Calculated properties

An O atom (bonded to 2 In and 1 Zn; to 2 In, 1 Ga and 1 Zn without the defect; 3.37 Å from the defect) at an O vacancy holding one H (charge +1; as H on metal; the missing O was bonded to 2 Ga and 1 Zn; nearest metals Ga at 1.8 Å, Ga at 2.1 Å, Zn at 2.7 Å, In at 3.6 Å and In at 3.9 Å) in a-InGaZnO4 at a low density of 5.24 g/cm³ was studied in HSE06 on r2SCAN geometries (remark: such values missed their lab check; a learned potential made the glass), where its quadrupole coupling C_Q of ¹⁷O equals 3.10 MHz.
An O atom (bonded to 3 In and 1 Zn at 1.93 to 2.21 Å) in amorphous phase of In-Ga-Zn-O with 2:1:1 cation stoichiometry (undefected host, quenched structure no. 6) was studied in r2SCAN with semicore states (remark: such values missed their lab check; a learned potential made the glass; the sign means little, as η is near 1), where its quadrupole coupling C_Q of ¹⁷O equals -1.53 MHz.